Computed values

* Er3Li8Na3O10 (C2/c, #15): HSE06 (remark: 4f levels left out) calculated lowest direct bandgap 6.41 eV